Calculated properties

Within LDA, Rb2ZrI6 (Fm-3m, no. 225) (remark: doubtful) is found to have an electron effective mass of 0.60 m0.
Cs2AuCuTeSe (C2/m, no. 12) (superlattice, 2/2 stacking) was studied in HSE06, where its electron effective mass equals 0.40 m0.
CaMgTaN3 (C2, no. 5) was studied in MS-B86bl, where its electron effective mass equals 0.57 m0.
Within HSE06, RbAgC2 (P42/mmc) is found to have an electron effective mass of 0.45 m0.
TlRbLi2TeSe (P4mm) (1 + 1 superlattice) was studied in r2SCAN, where its electron effective mass equals 0.49 m0.
When GaP (zincblende, F-43m) is measured, the electron mass is 0.35 m_e. GaP (P42/mnm) was studied in mBJ, where its electron effective mass equals 0.32 m0.
Within HSE06, BaAlSnH (P3m1, no. 156) is found to have an electron effective mass of 0.33 m0.
Within PBEsol, ordered Mg0.5Zn0.25Cd0.25S0.25Se0.75 (Cm, no. 8) (superlattice, 1/1 stacking) is found to have an electron effective mass of 0.14 m0.
MgGeSbAs (I2_12_12_1, no. 24) (superlattice, 1/1 stacking) was studied in r2SCAN, where its electron effective mass equals 0.08 m0.
ordered MgSn0.5Si0.5N2 (Pm, no. 6) (superlattice, 2/2 stacking) was studied in PBEsol, where its electron effective mass equals 0.23 m0.
NaAgCu2Zr2S6 (Amm2, no. 38) (superlattice, 1/1 stacking) was studied in PBEsol (remark: doubtful), where its electron effective mass equals 0.52 m0.
SrLi2O2 (I4_1/amd, no. 141) was studied in HSE06, where its electron effective mass equals 0.45 m0.
Within HISS, CsScO2 (R-3m, no. 166) is found to have an electron effective mass of 0.42 m0.
Within r2SCAN, CaMg2Sb2 (I4/mmm, no. 139) (remark: doubtful: the gap is so narrow that the bands may be inverted) is found to have an electron effective mass of 0.34 m0.
Within PBEsol, ordered Si0.5Ge0.5O2 (P2_1, no. 4) (superlattice, 4/4 stacking) is found to have an electron effective mass of 0.73 m0.
MgCdZnHgSe4 (Pmm2) (1 + 1 superlattice) was studied in PBEsol, where its electron effective mass equals 0.06 m0.
Within r2SCAN, caesium dichlorobromide (R-3m, no. 166) is found to have an electron effective mass of 1.07 m0.
ordered Mg0.5Cd0.5Se (I-42d, no. 122) was studied in BLYP, where its electron effective mass equals 0.15 m0.
ZnGePSb (Cc, no. 9) was studied in PBEsol (remark: doubtful), where its electron effective mass equals 0.04 m0.
RbKAuP (Ama2) was studied in HSE06, where its electron effective mass equals 0.36 m0.
Within r2SCAN, Sr2Li2BiSbTe6 (Pm, no. 6) (superlattice, 1/1 stacking) is found to have an electron effective mass of 0.22 m0.
ordered La2Se1.5S1.5 (Pm, no. 6) (superlattice, 1/1 stacking) was studied in PBEsol+D3(BJ), where its electron effective mass equals 0.53 m0.
Within PBEsol, ordered Cs0.5Rb0.5Mg0.5Cd0.5Sb (Pm, no. 6) (superlattice, 2/2 stacking) (remark: doubtful: the gap is so narrow that the bands may be inverted) is found to have an electron effective mass of 0.24 m0.
As measured, ZnSe (cubic, F-43m) has an electron mass of 0.16 m_e. ZnSe (P42/mnm) was studied in GLLB-SC, where its electron effective mass equals 0.13 m0.
NbSe2H (R3m) was studied in r²SCAN+D3(BJ), where its electron effective mass equals 0.60 m0.
Within vdW-DF-cx, YLuTa2S8 (P2/m, no. 10) (superlattice, 1/1 stacking) (remark: doubtful: the gap is so narrow that the bands may be inverted) is found to have an electron effective mass of 0.30 m0.
Within HSE06, CsBaSb (P4/nmm, no. 129) is found to have an electron effective mass of 0.27 m0.
ordered Cu2GeTe0.5S0.5Se2 (Cm, no. 8) (superlattice, 1/1 stacking) was studied in N12 (remark: doubtful: the gap is so narrow that the bands may be inverted), where its electron effective mass equals 0.16 m0.
post-perovskite magnesium metasilicate was studied in LDA, where its electron effective mass equals 0.39 m0.
Within revTPSS, CaMgGeSiN4 (P1, no. 1) (superlattice, 2/2 stacking) is found to have an electron effective mass of 0.29 m0.
Within r2SCAN, ScAlTe3 (Imm2) (1 + 1 superlattice) (remark: doubtful) is found to have an electron effective mass of 1.67 m0.
Within HSE06, Ag2ScInS4 (P222_1, no. 17) (superlattice, 2/2 stacking) is found to have an electron effective mass of 0.32 m0.